Computed values

Crystal	System	Theory	Remark	Result
H interstitial defect in a low-density amorphous InGaZnO$_{4}$ network (5.24 g cm⁻³)	168-atom supercell, sample 2	r2SCAN + transition-state theory	a learned potential made the glass; the activation energy is too high, to judge by measurements	E$_{a}$ of defect diffusion in charge state +1, 100–400 °C 0.95 eV; common logarithm of the pre-exponential diffusion constant D₀ in cm² s⁻¹, charge state +1, 100 to 400 °C -2.7
H interstitial in 1:3:6 (In:Ga:Zn) amorphous In-Ga-Zn oxide	sample average	HISS + transition-state theory with r2SCAN prefactors	a learned potential made the glass; the activation energy is too high, to judge by measurements	E$_{a}$ of defect diffusion in charge state +1, 100–400 °C 1.26 eV
oxygen vacancy in amorphous In–Ga–Zn–O (In:Ga:Zn = 2:1:1)	sample average	r2SCAN + transition-state theory	a learned potential made the glass; not checked against measurements	E$_{a}$ of defect diffusion in charge state +2, 100–400 °C 1.31 eV
oxygen vacancy (V_O) in amorphous indium zinc oxide with In:Zn = 5:1	174-atom supercell, sample 3	HSE06 + transition-state theory with r2SCAN prefactors	a learned potential made the glass; not checked against measurements; corrected for the glass's own relaxation	E$_{a}$ of defect diffusion in charge state +2, 100–400 °C 1.39 eV; common logarithm of the pre-exponential diffusion constant D₀ in cm² s⁻¹, charge state +2, 100 to 400 °C -0.4
oxygen vacancy (V_O) in amorphous indium zinc oxide with In:Zn = 1:1	162-atom supercell, sample 7	DD-PBE0 + transition-state theory with r2SCAN prefactors	a learned potential made the glass; not checked against measurements; corrected for the glass's own relaxation	E$_{a}$ of defect diffusion in charge state +2, 100–400 °C 1.41 eV; common logarithm of the pre-exponential diffusion constant D₀ in cm² s⁻¹, charge state +2, 100 to 400 °C -1.3
H interstitial in 10:1:1 (In:Ga:Zn) amorphous In-Ga-Zn oxide	177-atom supercell, sample 2	HISS + transition-state theory with r2SCAN prefactors	a learned potential made the glass; the activation energy is too high, to judge by measurements	E$_{a}$ of defect diffusion in charge state +1, 100–400 °C 1.88 eV; common logarithm of the pre-exponential diffusion constant D₀ in cm² s⁻¹, charge state +1, 100 to 400 °C 0.7
oxygen vacancy (V_O) in amorphous indium gallium oxide with In:Ga = 1:5	180-atom supercell, sample 1	HISS + transition-state theory with r2SCAN prefactors	a learned potential made the glass; not checked against measurements	E$_{a}$ of defect diffusion in charge state +2, 100–400 °C 1.76 eV; common logarithm of the pre-exponential diffusion constant D₀ in cm² s⁻¹, charge state +2, 100 to 400 °C -1.3